DFT results

| Crystal | Symmetry | Functional | Average distance from the Ru site to its 6 nearest neighbors [angstrom] |
|---|---|---|---|
| monoclinic ordered K$_{0.5}$Rb$_{0.5}$CdRuCl$_{6}$ | C2 | r2SCAN | 2.368 |
| RuTeCl | C2/m | r2SCAN+rVV10 | 2.551 |